Calculated properties

[r2SCAN+rVV10] F2 on clean monoclinic HfO2(-111), coverage 0.76 per nm², reacted: split into 2 × F (on Hf), 1 F-F bond opened: shortest bond from adsorbate F to surface Hf = 2.05 Å